Within GGA-PBEsol, CdZn3Se2Te2 (Cm) is found to have a calculated electronic band gap of 0.57 eV. A neutral Hf-on-Ge antisite in HfGe3Si2N8 (R3m) (28-atom cell) was studied in HISS, where its calculated maximum bandgap in the neighbourhood of the Fermi energy equals 3.624 eV and its calculated HOMO-LUMO gap equals 3.624 eV. Within LDA, the (11-20) surface of CdIn4Sb4S (R3m) (9.1 Å film) (remark: doubtful: it includes the strain energy of another functional's geometry) is found to have a surface formation energy of 0.45 J/m^2. Within PBEsol+D3, a (010)-oriented surface of Ca5S4Se (C2/m) (t_film = 8.0 Å) is found to have a calculated lowest direct bandgap of 2.335 eV.